Simulation summary

In2BiSe (Fd-3m)
functional: rev-vdW-DF2
remark: doubtful: it includes the strain energy of another functional's geometry
heat of formation: -0.2 eV/atom

MgPd4Zn2Ga (Amm2, orthorhombic)
functional: BEEF-vdW
remark: doubtful: it includes the strain energy of another functional's geometry
heat of formation: -0.6 eV/atom

MnP-type WP (Pnma, orthorhombic)
functional: DFT-PBEsol
heat of formation: -0.5 eV/atom

CaCo3V4O12 (Im-3, cubic)
functional: DFT-r2SCAN
heat of formation: -2.3 eV/atom